First-principles data

gaseous Al(C2H5)3, partial pressure 10 Pa in 100 Pa of N2 | unimolecular rate theory on PBE0-D3(BJ) (remark: the same calculation in ωB97M-V missed its lab check on main-group rates) | log10 of the total unimolecular decomposition rate constant in s⁻¹ at 100 °C, one-step channels: -4.6 | log10 of the total unimolecular decomposition rate constant in s⁻¹ at 200 °C, one-step channels: -0.8 | log10 of the total unimolecular decomposition rate constant in s⁻¹ at 300 °C, one-step channels: 1.6 | log10 of the total unimolecular decomposition rate constant in s⁻¹ at 400 °C, one-step channels: 3.3 | decomposition temperature at a total one-step unimolecular rate of 0.01 s⁻¹: 165 °C
gaseous Zn(C2H5)Cl, partial pressure 10 Pa in 100 Pa of N2 | unimolecular rate theory on r²SCAN-D4//PBE0-D3(BJ) (remark: the same calculation in ωB97M-V missed its lab check on main-group rates) | log10 of the total unimolecular decomposition rate constant in s⁻¹ at 100 °C, one-step channels: -16.1 | log10 of the total unimolecular decomposition rate constant in s⁻¹ at 200 °C, one-step channels: -10.0 | log10 of the total unimolecular decomposition rate constant in s⁻¹ at 300 °C, one-step channels: -5.9 | log10 of the total unimolecular decomposition rate constant in s⁻¹ at 400 °C, one-step channels: -3.0 | decomposition temperature at a total one-step unimolecular rate of 0.01 s⁻¹: 440 °C
gaseous Al(CH3CH(CH3)O)Cl2, 10 Pa in 100 Pa of N2 | unimolecular rate theory on ωB97M-V//PBE0-D3(BJ) (remark: this method missed its lab check on main-group rates) | log10 of the total unimolecular decomposition rate constant in s⁻¹ at 100 °C, one-step channels: -5.5 | log10 of the total unimolecular decomposition rate constant in s⁻¹ at 200 °C, one-step channels: -0.5 | log10 of the total unimolecular decomposition rate constant in s⁻¹ at 300 °C, one-step channels: 2.0 | log10 of the total unimolecular decomposition rate constant in s⁻¹ at 400 °C, one-step channels: 3.6 | decomposition temperature at a total one-step unimolecular rate of 0.01 s⁻¹: 165 °C
gaseous Al(C2H5)2Cp, partial pressure 10 Pa in 100 Pa of N2 | unimolecular rate theory on ωB97M-V//PBE0-D3(BJ) (remark: this method missed its lab check on main-group rates) | log10 of the total unimolecular decomposition rate constant in s⁻¹ at 100 °C, one-step channels: -10.4 | log10 of the total unimolecular decomposition rate constant in s⁻¹ at 200 °C, one-step channels: -5.5 | log10 of the total unimolecular decomposition rate constant in s⁻¹ at 300 °C, one-step channels: -2.2 | log10 of the total unimolecular decomposition rate constant in s⁻¹ at 400 °C, one-step channels: 0.0 | decomposition temperature at a total one-step unimolecular rate of 0.01 s⁻¹: 310 °C
gaseous Al(CH3CH(CH2)CH3)2Cl, partial pressure 10 Pa in 100 Pa of N2 | unimolecular rate theory on CCSD(T)//PBE0-D3(BJ) (remark: the same calculation in ωB97M-V missed its lab check on main-group rates) | log10 of the total unimolecular decomposition rate constant in s⁻¹ at 100 °C, one-step channels: -4.0 | log10 of the total unimolecular decomposition rate constant in s⁻¹ at 200 °C, one-step channels: -0.4 | log10 of the total unimolecular decomposition rate constant in s⁻¹ at 300 °C, one-step channels: 1.9 | log10 of the total unimolecular decomposition rate constant in s⁻¹ at 400 °C, one-step channels: 3.6 | decomposition temperature at a total one-step unimolecular rate of 0.01 s⁻¹: 150 °C
gaseous CH3C(CH3)C(CH3)CH3, partial pressure 10 Pa in 100 Pa of N2 | unimolecular rate theory on CCSD(T)//PBE0-D3(BJ) (remark: the same calculation in ωB97M-V missed its lab check on main-group rates; faster routes may be missing) | log10 of the total unimolecular decomposition rate constant in s⁻¹ at 100 °C, one-step channels: -24.6 | log10 of the total unimolecular decomposition rate constant in s⁻¹ at 200 °C, one-step channels: -16.7 | log10 of the total unimolecular decomposition rate constant in s⁻¹ at 300 °C, one-step channels: -11.5 | log10 of the total unimolecular decomposition rate constant in s⁻¹ at 400 °C, one-step channels: -7.8 | decomposition temperature at a total one-step unimolecular rate of 0.01 s⁻¹: 645 °C
gaseous Al(N(CH3)2)Cl2, partial pressure 10 Pa in 100 Pa of N2 | unimolecular rate theory on PBE0-D3(BJ) (remark: the same calculation in ωB97M-V missed its lab check on main-group rates) | log10 of the total unimolecular decomposition rate constant in s⁻¹ at 100 °C, one-step channels: -9.1 | log10 of the total unimolecular decomposition rate constant in s⁻¹ at 200 °C, one-step channels: -4.3 | log10 of the total unimolecular decomposition rate constant in s⁻¹ at 300 °C, one-step channels: -1.2 | log10 of the total unimolecular decomposition rate constant in s⁻¹ at 400 °C, one-step channels: 1.0 | decomposition temperature at a total one-step unimolecular rate of 0.01 s⁻¹: 270 °C
gaseous SiHCl3, partial pressure 10 Pa in 100 Pa of N2 | unimolecular rate theory on PBE0-D3(BJ) (remark: the same calculation in ωB97M-V missed its lab check on main-group rates) | log10 of the total unimolecular decomposition rate constant in s⁻¹ at 100 °C, one-step channels: -24.3 | log10 of the total unimolecular decomposition rate constant in s⁻¹ at 200 °C, one-step channels: -16.2 | log10 of the total unimolecular decomposition rate constant in s⁻¹ at 300 °C, one-step channels: -11.0 | log10 of the total unimolecular decomposition rate constant in s⁻¹ at 400 °C, one-step channels: -7.4 | decomposition temperature at a total one-step unimolecular rate of 0.01 s⁻¹: 660 °C
gaseous BHCl2, partial pressure 10 Pa in 100 Pa of N2 | unimolecular rate theory on ωB97M(2)//PBE0-D3(BJ) (remark: the same calculation in ωB97M-V missed its lab check on main-group rates) | log10 of the total unimolecular decomposition rate constant in s⁻¹ at 100 °C, one-step channels: -39.2 | log10 of the total unimolecular decomposition rate constant in s⁻¹ at 200 °C, one-step channels: -28.5 | log10 of the total unimolecular decomposition rate constant in s⁻¹ at 300 °C, one-step channels: -21.5 | log10 of the total unimolecular decomposition rate constant in s⁻¹ at 400 °C, one-step channels: -16.6
gaseous Al(CH3CH(CH2)CH3)F2, partial pressure 10 Pa in 100 Pa of N2 | unimolecular rate theory on r²SCAN-D4//PBE0-D3(BJ) (remark: the same calculation in ωB97M-V missed its lab check on main-group rates; faster routes may be missing) | log10 of the total unimolecular decomposition rate constant in s⁻¹ at 100 °C, one-step channels: -5.4 | log10 of the total unimolecular decomposition rate constant in s⁻¹ at 200 °C, one-step channels: -1.4 | log10 of the total unimolecular decomposition rate constant in s⁻¹ at 300 °C, one-step channels: 1.2 | log10 of the total unimolecular decomposition rate constant in s⁻¹ at 400 °C, one-step channels: 3.1 | decomposition temperature at a total one-step unimolecular rate of 0.01 s⁻¹: 180 °C
gaseous CH2CCHC(CH2)OH, partial pressure 10 Pa in 100 Pa of N2 | unimolecular rate theory on ωB97M-V//PBE0-D3(BJ) (remark: this method missed its lab check on main-group rates; faster routes may be missing) | log10 of the total unimolecular decomposition rate constant in s⁻¹ at 100 °C, one-step channels: -28.5 | log10 of the total unimolecular decomposition rate constant in s⁻¹ at 200 °C, one-step channels: -19.7 | log10 of the total unimolecular decomposition rate constant in s⁻¹ at 300 °C, one-step channels: -13.8 | log10 of the total unimolecular decomposition rate constant in s⁻¹ at 400 °C, one-step channels: -9.6 | decomposition temperature at a total one-step unimolecular rate of 0.01 s⁻¹: 670 °C
gaseous Al(iPr-amd)(C2H5)2, 10 Pa in 100 Pa of N2, iPr-amd: N,N'-diisopropylacetamidinate | unimolecular rate theory on ωB97M-V//PBE0-D3(BJ) (remark: this method missed its lab check on main-group rates) | log10 of the total unimolecular decomposition rate constant in s⁻¹ at 100 °C, one-step channels: -17.8 | log10 of the total unimolecular decomposition rate constant in s⁻¹ at 200 °C, one-step channels: -11.3 | log10 of the total unimolecular decomposition rate constant in s⁻¹ at 300 °C, one-step channels: -7.0 | log10 of the total unimolecular decomposition rate constant in s⁻¹ at 400 °C, one-step channels: -4.0 | decomposition temperature at a total one-step unimolecular rate of 0.01 s⁻¹: 485 °C
gaseous Zn(C2H5)I, 10 Pa in 100 Pa of N2 | unimolecular rate theory on r²SCAN-D4//PBE0-D3(BJ) (remark: the same calculation in ωB97M-V missed its lab check on main-group rates) | log10 of the total unimolecular decomposition rate constant in s⁻¹ at 100 °C, one-step channels: -14.6 | log10 of the total unimolecular decomposition rate constant in s⁻¹ at 200 °C, one-step channels: -8.7 | log10 of the total unimolecular decomposition rate constant in s⁻¹ at 300 °C, one-step channels: -4.9 | log10 of the total unimolecular decomposition rate constant in s⁻¹ at 400 °C, one-step channels: -2.1 | decomposition temperature at a total one-step unimolecular rate of 0.01 s⁻¹: 405 °C
gaseous CH2F2, 10 Pa in 100 Pa of N2 | unimolecular rate theory on ωB97M-V//PBE0-D3(BJ) (remark: this method missed its lab check on main-group rates) | log10 of the total unimolecular decomposition rate constant in s⁻¹ at 100 °C, one-step channels: -32.6 | log10 of the total unimolecular decomposition rate constant in s⁻¹ at 200 °C, one-step channels: -23.0 | log10 of the total unimolecular decomposition rate constant in s⁻¹ at 300 °C, one-step channels: -16.8 | log10 of the total unimolecular decomposition rate constant in s⁻¹ at 400 °C, one-step channels: -12.5
gaseous SiI3OH, 10 Pa in 100 Pa of N2 | unimolecular rate theory on ωB97M(2)//PBE0-D3(BJ) (remark: the same calculation in ωB97M-V missed its lab check on main-group rates) | log10 of the total unimolecular decomposition rate constant in s⁻¹ at 100 °C, one-step channels: -18.8 | log10 of the total unimolecular decomposition rate constant in s⁻¹ at 200 °C, one-step channels: -12.0 | log10 of the total unimolecular decomposition rate constant in s⁻¹ at 300 °C, one-step channels: -7.6 | log10 of the total unimolecular decomposition rate constant in s⁻¹ at 400 °C, one-step channels: -4.6 | decomposition temperature at a total one-step unimolecular rate of 0.01 s⁻¹: 515 °C
gaseous SiH3OCH3, 10 Pa in 100 Pa of N2 | unimolecular rate theory on r²SCAN-D4//PBE0-D3(BJ) (remark: the same calculation in ωB97M-V missed its lab check on main-group rates) | log10 of the total unimolecular decomposition rate constant in s⁻¹ at 100 °C, one-step channels: -21.4 | log10 of the total unimolecular decomposition rate constant in s⁻¹ at 200 °C, one-step channels: -14.0 | log10 of the total unimolecular decomposition rate constant in s⁻¹ at 300 °C, one-step channels: -9.2 | log10 of the total unimolecular decomposition rate constant in s⁻¹ at 400 °C, one-step channels: -5.8 | decomposition temperature at a total one-step unimolecular rate of 0.01 s⁻¹: 560 °C